Computed values

Calculations on Sn on Y's site in cubic Y2O3 in Ia-3 (charge -1, on the Y site with 6 O at 2.28 Å, atom: Sn with 6 O at 2.37 to 2.55 Å, part of the defect) with r2SCAN ΔSCF (remark: such values missed their lab check, which had only other elements) yield a core-level Sn 3d binding-energy shift (relative to Sn on Y's site at charge +1) of -1.41 eV, an initial-state part of the Sn 3d shift (relative to Sn on Y's site at charge +1) of -1.19 eV and a final-state (screening) part of the Sn 3d shift (relative to Sn on Y's site at charge +1) of -0.22 eV.
With r2SCAN with semicore states, we obtain for a Ga atom (bonded to 4 O at 1.81 to 1.87 Å) in a-InGaZnO (In:Ga:Zn = 2:1:1) (defect-free quenched configuration #6) (remark: such values missed their lab check; a learned potential made the glass; the sign means little, as η is near 1) a quadrupole coupling C_Q of ⁷¹Ga of -13.4 MHz.
Calculations on Be on In's site in zinc-blende InP in F-43m (charge -1, no free-carrier scattering) with HSE06 (partly with r2SCAN force constants) + T-matrix and Boltzmann transport (remark: the same calculation in r2SCAN missed its lab check on dopants that give free carriers; the defect's scattering is probably a little low) yield a threshold defect concentration (lowering the lattice thermal conductivity at 300 K by 10%) of 6e+18 cm⁻³ and a threshold defect concentration (lowering the lattice thermal conductivity at 300 K by 50%) of 8.3e+19 cm⁻³.
Calculations on P substituting for Ge at the (111) coherent twin boundary in cubic germanium (Ge) in Fd-3m, #227 (q = 0, with its own carrier (heavy-doping limit), referenced to the same site in the bulk) with HSE06 on r2SCAN geometries (VASP) (remark: not checked against measurements; the cell has little or no gap) yield a site energy (1.2 Å from the fault's middle, in hexagonal stacking) of -0.031 eV and a site energy (2.1 Å from the fault's middle, in cubic stacking) of -0.037 eV.